Computed values

rhombohedral WCrI6 [No. 146] / r²SCAN+rVV10, averaged at 300 K / average effective mass of holes 2.05 m0